harmonic transition-state theory on r2SCAN+rVV10//rev-vdW-DF2 run on reaction chd* → cyclo[CH2CHCHCHCHCH]* + H* on Mo(110) precovered with 1.7 PhEt per nm², 1.75 nm² cell, PhEt: ethylbenzene, chd: 1,3-cyclohexadiene (remark: the same calculation in rev-vdW-DF2 missed its lab check on clean surfaces' barriers; the layer rearranges into a higher form than its reference, and a lower one may exist; the search may have missed a lower arrangement of the layer; any barrier to entering the layer is left out; may be too fast, as any rise to the separated fragments isn't counted) finished: log10 of the reactive sticking coefficient at 300 °C, neglecting site blocking by the layer = 0.0
harmonic transition-state theory on rev-vdW-DF2 run on the reaction (CH3)3CNH2* → CH3C(CH2)(CH3)NH2* + H* on Ru(0001) precovered with 0.6 cymene per nm², 1.59 nm² cell, cymene: p-cymene (remark: this method missed its lab check on clean surfaces' barriers; any barrier to entering the layer is left out; may be too fast, as any rise to the separated fragments isn't counted) finished: log10 of the reactive sticking coefficient at 300 °C, neglecting site blocking by the layer = 0.0
harmonic transition-state theory on RPBE//rev-vdW-DF2 run on surface reaction RhH(PF3)4_ads → Rh(PF3)4_ads + H_ads on Rh(111) with 1.9 × 10¹⁴ cm⁻² of preadsorbed PF3, 1.57 nm² cell (remark: may be too fast, as any rise to the separated fragments isn't counted) finished: log10 of the reactive sticking coefficient at 300 °C, neglecting site blocking by the layer = -17.9